Simulation summary

tetragonal Ti5Ge2Sb (I4/mcm), neutral Ge on the Ti site (Ge_Ti) (11-fold site), 32-atom simulation cell by HSE06 -> density of states within about 0.4 eV of the Fermi level 0.614 states/eV per atom
NiAl2O4 (I41/amd) by vdW-DF-C09 -> density of states within about 0.4 eV of the Fermi level 0.436 states/eV per atom, spin polarisation near the Fermi level -99.91 %, largest spin moment on one atom 1.597 μB
CsCl-type TiRu by r2SCAN-L -> density of states within about 0.4 eV of the Fermi level 0.286 states/eV per atom
trigonal Ba2Rh (P-3m1), neutral Rh self-interstitial (Rh_i), 36-atom simulation cell by HSE06 (remark: doubtful: the cells may differ in a second way, such as a distortion that only some of them made, so their differences needn't come from the stated change) -> density of states within about 0.4 eV of the Fermi level 0.539 states/eV per atom
D022 tantalum trialuminide (I4/mmm), Ru-for-Al substitution (Ru_Al) (site 1 of 2), 1 in every 27 substituted by HSE06 -> density of states within about 0.4 eV of the Fermi level 0.236 states/eV per atom
Sr2Ti2O5 (P4/mmm), neutral O vacancy (site 1 of 2), 36-atom cell by r2SCAN+rVV10 -> density of states within about 0.4 eV of the Fermi level 0.336 states/eV per atom
rhombohedral CuGePSe (R3m), neutral P on the Se site (P_Se), 28-atom simulation cell by r²SCAN -> density of states within about 0.4 eV of the Fermi level 0.207 states/eV per atom
trigonal Ru9Ir7 (P3m1), Ag-for-Ru substitution (Ag_Ru) (site 1 of 9), doped with 3.7% silver by r²SCAN -> density of states within about 0.4 eV of the Fermi level 0.917 states/eV per atom
rhombohedral Sn2Si5C6Ge (R3m), N-for-C substitution (N_C) (site 4 of 6), 1 in every 18 substituted by HSE06 -> density of states within about 0.4 eV of the Fermi level 0.105 states/eV per atom
rhombohedral Ba2Ta15O32 (R-3) by LDA -> density of states within about 0.4 eV of the Fermi level 0.178 states/eV per atom
orthorhombic Zr4AlN2 (Cmcm), neutral interstitial O atom (O_i), 28-atom simulation cell by PBEsol (remark: doubtful: it relaxed to a cell whose proportions differ from the given one's by over 8%) -> density of states within about 0.4 eV of the Fermi level 0.388 states/eV per atom
trigonal Zr6SiSb2 (P31m), Nb-for-Zr substitution (Nb_Zr) (12-fold site), 1 in every 18 substituted by SCAN+rVV10 -> density of states within about 0.4 eV of the Fermi level 0.688 states/eV per atom
orthorhombic HfCoSi (Pnma), neutral Si on the Hf site (Si_Hf), 24-atom simulation cell by r2SCAN-L -> density of states within about 0.4 eV of the Fermi level 0.667 states/eV per atom
cubic HfMoCr4 (F-43m) by HSE06 -> density of states within about 0.4 eV of the Fermi level 0.627 states/eV per atom
triclinic Hf3Zr9Mo3C13F2 (P1), two solute atoms near each other by HSE06 -> density of states within about 0.4 eV of the Fermi level 0.266 states/eV per atom
cubic CrPd3 (Pm-3m) by r²SCAN -> density of states within about 0.4 eV of the Fermi level 1.231 states/eV per atom, spin polarisation near the Fermi level 45.25 %, largest spin moment on one atom 3.441 μB, orbital moment of the most magnetic element 0.035 μB